DFT results

amorphous phase of In-Ga-Zn-O with 2:3:1 cation stoichiometry, O atom (neighbours Zn at 2.00 Å (which has 4 O), Ga at 2.05 Å (5 O), In at 2.15 Å (6 O), In at 2.32 Å (6 O)), undefected host, quenched structure no. 2, broadening width 1 eV, energies corrected to reproduce the experimental peak in ZnO / r2SCAN with half a core hole (remark: such values missed their lab check; a learned potential made the glass) / onset energy of the oxygen K-edge NEXAFS spectrum at the 0.25 Mb level: 532.12 eV / intensity-weighted mean energy of the O K-edge absorption (528–548 eV): 538.37 eV / O K-edge XANES peak energy (peak 1 of 3): 534.8 eV / energy of the 2nd of 3 peaks in the O K-edge XANES: 539.5 eV / O K-edge XAS peak energy E_peak (3rd of 3): 546.7 eV
amorphous In-Ga-Zn oxide (In:Ga:Zn = 1:1:4), O atom (neighbours Ga at 1.87 Å (which has 4 O), Ga at 1.91 Å (5 O), Zn at 2.02 Å (4 O)), defect-free, quenched sample 6, 1 eV broadening, energy scale calibrated to ZnO's measured peak / r2SCAN with a full core hole (remark: such values missed their lab check; a learned potential made the glass) / onset energy of the oxygen K-edge NEXAFS spectrum at the 0.25 Mb level: 532.57 eV / intensity-weighted mean energy of the O K-edge absorption (528–548 eV): 538.50 eV / O K-edge XANES peak energy (peak 1 of 2): 534.9 eV / energy of the 2nd of 2 peaks in the O K-edge XANES: 540.8 eV
amorphous oxide of Ga and Zn in the atomic ratio 2:1, O atom (neighbours Ga at 1.84 Å (which has 5 O), Ga at 1.89 Å (5 O), Zn at 1.94 Å (5 O)), undefected host, quenched structure no. 5, broadening width 1 eV, energies corrected to reproduce the experimental peak in ZnO / r2SCAN with a full core hole (remark: such values missed their lab check; a learned potential made the glass) / onset energy of the oxygen K-edge NEXAFS spectrum at the 0.25 Mb level: 532.59 eV / intensity-weighted mean energy of the O K-edge absorption (528–548 eV): 538.85 eV / O K-edge XANES peak energy (peak 1 of 3): 534.6 eV / energy of the 2nd of 3 peaks in the O K-edge XANES: 538.2 eV / O K-edge XAS peak energy E_peak (3rd of 3): 543.2 eV
amorphous In-Ga-Zn oxide (In:Ga:Zn = 2:1:3), O atom (neighbours Zn at 1.94 Å (which has 4 O), Ga at 1.99 Å (5 O), Zn at 2.16 Å (5 O), In at 2.27 Å (6 O)), defect-free, quenched sample 6, 1 eV broadening, energy scale calibrated to ZnO's measured peak / LAK with a full core hole on r2SCAN geometries (remark: such values missed their lab check; a learned potential made the glass) / onset energy of the oxygen K-edge NEXAFS spectrum at the 0.25 Mb level: 531.97 eV / intensity-weighted mean energy of the O K-edge absorption (528–548 eV): 538.42 eV / O K-edge XANES peak energy (peak 1 of 2): 533.8 eV / energy of the 2nd of 2 peaks in the O K-edge XANES: 538.6 eV
amorphous In-Ga oxide (In:Ga = 2:1), O atom (neighbours In at 2.00 Å (which has 5 O), In at 2.09 Å (5 O), In at 2.13 Å (6 O)), defect-free, quenched sample 7, 1 eV broadening, energy scale calibrated to ZnO's measured peak / LAK with a full core hole on r2SCAN geometries (remark: such values missed their lab check; a learned potential made the glass) / onset energy of the oxygen K-edge NEXAFS spectrum at the 0.25 Mb level: 531.44 eV / intensity-weighted mean energy of the O K-edge absorption (528–548 eV): 538.45 eV / O K-edge XANES peak energy (peak 1 of 2): 533.3 eV / energy of the 2nd of 2 peaks in the O K-edge XANES: 537.9 eV
amorphous In-Zn oxide (In:Zn = 5:1), O atom (of a hydroxyl; neighbours In at 2.10 Å (which has 4 O), In at 2.29 Å (6 O), In at 2.38 Å (6 O); H at 1.002 Å; 1.0 Å from the defect) at interstitial H (charge +1; as a hydroxyl; nearest metals In at 2.5 Å, In at 2.7 Å, In at 2.8 Å, In at 2.8 Å and In at 2.9 Å), 1 eV broadening, energy scale calibrated to ZnO's measured peak / r2SCAN with a full core hole (remark: such values missed their lab check; a learned potential made the glass) / onset energy of the oxygen K-edge NEXAFS spectrum at the 0.25 Mb level: 533.07 eV / intensity-weighted mean energy of the O K-edge absorption (528–548 eV): 539.18 eV / O K-edge XANES peak energy (peak 1 of 2): 534.4 eV / energy of the 2nd of 2 peaks in the O K-edge XANES: 539.0 eV
low-density a-InGaZnO4 model with ρ = 4.75 g·cm⁻³, O atom (neighbours Ga at 1.81 Å (which has 4 O), In at 2.12 Å (6 O), In at 2.15 Å (6 O); 1.58 Å from the defect) at an O vacancy (charge +2; the missing O was bonded to 3 In and 1 Ga; nearest metals In at 2.0 Å, Ga at 2.2 Å, In at 2.4 Å, In at 2.8 Å and Zn at 3.5 Å), 1 eV smearing, energy calibration from the experimental ZnO peak position / r2SCAN with a full core hole (remark: such values missed their lab check; a learned potential made the glass) / onset energy of the oxygen K-edge NEXAFS spectrum at the 0.25 Mb level: 531.57 eV / intensity-weighted mean energy of the O K-edge absorption (528–548 eV): 538.69 eV / O K-edge XANES peak energy (peak 1 of 3): 533.5 eV / energy of the 2nd of 3 peaks in the O K-edge XANES: 539.3 eV / O K-edge XAS peak energy E_peak (3rd of 3): 543.4 eV
amorphous phase of In-Ga-Zn-O with 5:1:3 cation stoichiometry, O atom (neighbours Zn at 1.90 Å (which has 4 O), Zn at 1.94 Å (4 O), Zn at 1.95 Å (4 O), In at 2.64 Å (6 O)), undefected host, quenched structure no. 6, broadening width 1 eV, energies corrected to reproduce the experimental peak in ZnO / LAK with a full core hole on r2SCAN geometries (remark: such values missed their lab check; a learned potential made the glass) / onset energy of the oxygen K-edge NEXAFS spectrum at the 0.25 Mb level: 531.75 eV / intensity-weighted mean energy of the O K-edge absorption (528–548 eV): 538.42 eV / O K-edge XANES peak energy (peak 1 of 4): 533.5 eV / energy of the 2nd of 4 peaks in the O K-edge XANES: 536.6 eV / O K-edge XAS peak energy E_peak (3rd of 4): 541.4 eV / O K-edge XANES peak energy (peak 4 of 4): 545.7 eV
amorphous phase of In-Ga-Zn-O with 4:1:1 cation stoichiometry, O atom (neighbours Zn at 2.08 Å (which has 5 O), In at 2.10 Å (6 O), In at 2.14 Å (6 O), In at 2.30 Å (6 O)), undefected host, quenched structure no. 5, broadening width 1 eV, energies corrected to reproduce the experimental peak in ZnO / r2SCAN with half a core hole (remark: such values missed their lab check; a learned potential made the glass) / onset energy of the oxygen K-edge NEXAFS spectrum at the 0.25 Mb level: 531.57 eV / intensity-weighted mean energy of the O K-edge absorption (528–548 eV): 538.38 eV / O K-edge XANES peak energy (peak 1 of 2): 533.8 eV / energy of the 2nd of 2 peaks in the O K-edge XANES: 538.7 eV
amorphous oxide of Ga and Zn in the atomic ratio 1:1, O atom (of a hydroxyl; neighbours Ga at 1.88 Å (which has 4 O), Zn at 2.07 Å (5 O), Zn at 2.27 Å (5 O); H at 1.001 Å; 1.0 Å from the defect) at interstitial H (charge +1; as a hydroxyl; nearest metals Ga at 2.2 Å, Zn at 2.4 Å, Zn at 2.5 Å, Zn at 2.6 Å and Ga at 2.7 Å), 1 eV smearing, energy calibration from the experimental ZnO peak position / r2SCAN with half a core hole (remark: such values missed their lab check; a learned potential made the glass) / onset energy of the oxygen K-edge NEXAFS spectrum at the 0.25 Mb level: 534.09 eV / intensity-weighted mean energy of the O K-edge absorption (528–548 eV): 540.22 eV / energy of the sole O K-edge XANES peak: 539.5 eV
amorphous oxide of In and Ga in the atomic ratio 1:2, O atom (neighbours Ga at 1.86 Å (which has 4 O), In at 2.09 Å (5 O), Ga at 2.12 Å (5 O), In at 2.26 Å (6 O)), undefected host, quenched structure no. 4, broadening width 1 eV, energies corrected to reproduce the experimental peak in ZnO / r2SCAN with a full core hole (remark: such values missed their lab check; a learned potential made the glass) / onset energy of the oxygen K-edge NEXAFS spectrum at the 0.25 Mb level: 532.21 eV / intensity-weighted mean energy of the O K-edge absorption (528–548 eV): 538.82 eV / O K-edge XANES peak energy (peak 1 of 4): 533.6 eV / energy of the 2nd of 4 peaks in the O K-edge XANES: 536.8 eV / O K-edge XAS peak energy E_peak (3rd of 4): 539.7 eV / O K-edge XANES peak energy (peak 4 of 4): 546.4 eV
amorphous In-Ga-Zn oxide (In:Ga:Zn = 3:1:1), O atom (neighbours Zn at 1.99 Å (which has 4 O), In at 2.15 Å (5 O), In at 2.15 Å (5 O), In at 2.17 Å (6 O); 2.56 Å from the defect) at an O vacancy (charge 0; the missing O was bonded to 4 In; nearest metals In at 1.8 Å, In at 2.1 Å, In at 2.4 Å, In at 2.6 Å and In at 3.8 Å), 1 eV broadening, energy scale calibrated to ZnO's measured peak / r2SCAN with a full core hole (remark: such values missed their lab check; a learned potential made the glass) / onset energy of the oxygen K-edge NEXAFS spectrum at the 0.25 Mb level: 531.44 eV / intensity-weighted mean energy of the O K-edge absorption (528–548 eV): 538.38 eV / O K-edge XANES peak energy (peak 1 of 4): 532.9 eV / energy of the 2nd of 4 peaks in the O K-edge XANES: 534.8 eV / O K-edge XAS peak energy E_peak (3rd of 4): 537.8 eV / O K-edge XANES peak energy (peak 4 of 4): 545.5 eV
amorphous oxide of In and Ga in the atomic ratio 3:1, O atom (neighbours Ga at 1.87 Å (which has 4 O), Ga at 1.92 Å (4 O), In at 2.33 Å (6 O), In at 2.34 Å (5 O); 2.58 Å from the defect) at an O vacancy (charge +2; the missing O was bonded to 2 In and 2 Ga; nearest metals Ga at 2.2 Å, Ga at 2.3 Å, In at 2.3 Å, In at 2.4 Å and Ga at 3.6 Å), 1 eV smearing, energy calibration from the experimental ZnO peak position / r2SCAN with a full core hole (remark: such values missed their lab check; a learned potential made the glass) / onset energy of the oxygen K-edge NEXAFS spectrum at the 0.25 Mb level: 532.42 eV / intensity-weighted mean energy of the O K-edge absorption (528–548 eV): 538.69 eV / O K-edge XANES peak energy (peak 1 of 3): 533.9 eV / energy of the 2nd of 3 peaks in the O K-edge XANES: 539.4 eV / O K-edge XAS peak energy E_peak (3rd of 3): 547.1 eV
amorphous phase of In-Ga-Zn-O with 1:1:2 cation stoichiometry, O atom (neighbours Ga at 1.96 Å (which has 5 O), Zn at 2.08 Å (5 O), In at 2.15 Å (6 O), In at 2.18 Å (5 O)), undefected host, quenched structure no. 7, broadening width 1 eV, energies corrected to reproduce the experimental peak in ZnO / r2SCAN with half a core hole (remark: such values missed their lab check; a learned potential made the glass) / onset energy of the oxygen K-edge NEXAFS spectrum at the 0.25 Mb level: 531.50 eV / intensity-weighted mean energy of the O K-edge absorption (528–548 eV): 539.11 eV / O K-edge XANES peak energy (peak 1 of 3): 534.0 eV / energy of the 2nd of 3 peaks in the O K-edge XANES: 538.9 eV / O K-edge XAS peak energy E_peak (3rd of 3): 546.9 eV
amorphous oxide of In and Zn in the atomic ratio 1:2, O atom (neighbours In at 2.07 Å (which has 5 O), In at 2.16 Å (5 O), In at 2.19 Å (6 O)), undefected host, quenched structure no. 6, broadening width 1 eV, energies corrected to reproduce the experimental peak in ZnO / r2SCAN with a full core hole (remark: such values missed their lab check; a learned potential made the glass) / onset energy of the oxygen K-edge NEXAFS spectrum at the 0.25 Mb level: 530.99 eV / intensity-weighted mean energy of the O K-edge absorption (528–548 eV): 538.35 eV / O K-edge XANES peak energy (peak 1 of 2): 532.4 eV / energy of the 2nd of 2 peaks in the O K-edge XANES: 538.6 eV
amorphous phase of In-Ga-Zn-O with 2:1:1 cation stoichiometry, O atom (neighbours Zn at 1.92 Å (which has 4 O), In at 2.04 Å (5 O), In at 2.07 Å (6 O), Ga at 2.33 Å (5 O)), undefected host, quenched structure no. 6, broadening width 1 eV, energies corrected to reproduce the experimental peak in ZnO / r2SCAN with half a core hole (remark: such values missed their lab check; a learned potential made the glass) / onset energy of the oxygen K-edge NEXAFS spectrum at the 0.25 Mb level: 531.98 eV / intensity-weighted mean energy of the O K-edge absorption (528–548 eV): 539.00 eV / O K-edge XANES peak energy (peak 1 of 4): 533.6 eV / energy of the 2nd of 4 peaks in the O K-edge XANES: 535.2 eV / O K-edge XAS peak energy E_peak (3rd of 4): 539.7 eV / O K-edge XANES peak energy (peak 4 of 4): 546.4 eV
amorphous In-Ga-Zn oxide (In:Ga:Zn = 1:3:6), O atom (neighbours Zn at 1.92 Å (which has 4 O), Zn at 1.92 Å (4 O), Zn at 1.96 Å (4 O), In at 2.15 Å (6 O); 2.64 Å from the defect) at an O vacancy (charge +2; the missing O was bonded to 1 Ga and 2 Zn; nearest metals Zn at 2.3 Å, Zn at 2.4 Å, Ga at 2.5 Å, Zn at 2.9 Å and Ga at 3.0 Å), 1 eV broadening, energy scale calibrated to ZnO's measured peak / r2SCAN with half a core hole (remark: such values missed their lab check; a learned potential made the glass) / onset energy of the oxygen K-edge NEXAFS spectrum at the 0.25 Mb level: 531.99 eV / intensity-weighted mean energy of the O K-edge absorption (528–548 eV): 539.03 eV / O K-edge XANES peak energy (peak 1 of 3): 533.3 eV / energy of the 2nd of 3 peaks in the O K-edge XANES: 537.3 eV / O K-edge XAS peak energy E_peak (3rd of 3): 539.1 eV